Q: What does MACE-MPA-0 (machine-learned potential) give for As on the Si site (As_Si) in hexagonal WSi2 (1 in 18)?
A: The substitution energy is 1.51 eV.

Q: What does MS1 give for Pb on the Ba site (Pb_Ba) (12-fold site) in Ba1 Hf2 O5 (C2/m) (1 in 6) (remark: doubtful: it includes the strain energy of another functional's geometry)?
A: The substitution energy is 4.66 eV.

Q: What does HSE06+D3(BJ) give for As on the S site (As_S) (next to 3 W) in S6 Se2 V1 W3 (Imm2) (1 in 12) (remark: doubtful: it includes the strain energy of another functional's geometry)?
A: The substitution energy is 2.57 eV.

Q: What does HSE06+D3(BJ) give for Bi substituting for Ta in HfZrTaSe6 (P3m1) (1 in 4) (remark: doubtful: it includes the strain energy of another functional's geometry)?
A: The substitution energy is 1.57 eV.